Computed values

monoclinic HfO2, point defect As_O, in its lowest form at each charge by DD-r2SCAN (remark: not checked against measurements) → relaxation volume for q = +1, EF at the VBM 8.5 Å³, relaxation volume in charge state +1 with the Fermi level at the conduction band minimum 9.7 Å³, linear strain dependence of the formation energy under in-plane biaxial tension on (001), defect charge +1, Fermi level pinned at the valence band edge -313 meV/%, formation energy strain slope, uniaxial tension ∥ [100], q = +1, EF − E_VBM = 0 -59 meV/%
3C-SiC, point defect Rh_Si, in its lowest form at each charge by r2SCAN (remark: the spin is unsure; not checked against measurements) → relaxation volume for q = -1, EF at the VBM 6.0 Å³, relaxation volume in charge state -1 with the Fermi level at the conduction band minimum 6.5 Å³, lower bound over defect orientations of the formation energy change per unit tensile biaxial strain in the (001) plane, charge -1, Fermi level at VBM -175 meV/%, (dE_f/dε_∥)_max over orientations, (001) biaxial strain, tension positive, q = -1, EF = E_VBM -86 meV/%, dE_f/dε for uniaxial stress ∥ [110] (ε > 0 in tension, q = -1, EF = E_VBM, min. over orientations) -93 meV/%, max. dE_f/dε over orientations (uniaxial stress ∥ [110], tensile ε > 0, q = -1, EF = E_VBM) -46 meV/%